Simulation summary

We ran DFT (r2SCAN) on Sr₂IrPt₃Ga₄ (P4̄m2, tetragonal) and found that its reflectance at 450 nm is 55 %, its reflectance at 550 nm is 62 %, its reflectance at 633 nm is 61 % and its reflectance at 650 nm is 61 %.
When Ag7Zn2Ga3 (P2/m) is calculated with DFT (r2SCAN), the reflectance at 450 nm is 75 %, the reflectance at 550 nm is 78 %, the reflectance at 633 nm is 81 % and the reflectance at 650 nm is 82 %.
When Sc₂RhAl₃ (R3̄m, rhombohedral) is calculated with DFT (r2SCAN), the reflectance at 450 nm is 44 %, the reflectance at 550 nm is 56 %, the reflectance at 633 nm is 60 % and the reflectance at 650 nm is 61 %.
We ran DFT (r2SCAN) on Ca₂PdZn (P4/mmm, tetragonal) and found that its reflectance at 450 nm is 44 %, its reflectance at 550 nm is 65 %, its reflectance at 633 nm is 71 % and its reflectance at 650 nm is 70 %.
When Sc6Ru5 (Immm) is calculated with DFT (r2SCAN), the reflectance at 450 nm is 44 %, the reflectance at 550 nm is 44 %, the reflectance at 633 nm is 44 % and the reflectance at 650 nm is 46 %.
We ran DFT (r2SCAN) on Sr₂Pt₂Al (Fdd2, orthorhombic) and found that its reflectance at 450 nm is 43 %, its reflectance at 550 nm is 57 %, its reflectance at 633 nm is 58 % and its reflectance at 650 nm is 59 %.
When Sr3BiTe4 (I4/mmm) is calculated with r²SCAN+rVV10, the reflectance at 450 nm is 22 %, the reflectance at 550 nm is 14 %, the reflectance at 633 nm is 16 % and the reflectance at 650 nm is 32 %.
We ran DFT (r2SCAN) on SrRh(BO₃)₂ (R3̄, rhombohedral) and found that its reflectance at 450 nm is 18 %, its reflectance at 550 nm is 16 %, its reflectance at 633 nm is 14 % and its reflectance at 650 nm is 14 %.